DFT results

| formula | symmetry | method | remark | calculated bandgap energy [eV] |
|---|---|---|---|---|
| Rh3Ir2Pt | P4/mmm | r2SCAN | - | 0.00 |
| YAu4 | I4/m | r2SCAN | - | 0.00 |
| SrCaTe2 | P63/mmc | HSE06 | - | 2.18 |
| RbMgGaF6 | Imma | r2SCAN | - | 6.58 |
| Li3Dy2ErSe6 | C2/m | HSE06 | 4f levels left out | 2.37 |
| LaYMg2Ni8 | R3m | r2SCAN | - | 0.00 |
| Ba3Mg9Zn2 | Immm | r2SCAN | - | 0.00 |
| CmH2At | R-3m | HSE06 | - | 2.41 |